Computed values

crystal	case	theory	remark	kt² [%]
wurtzite-type ZnO	(0001)-oriented film, -3% biaxial strain	LDA	not checked against measurements	3.8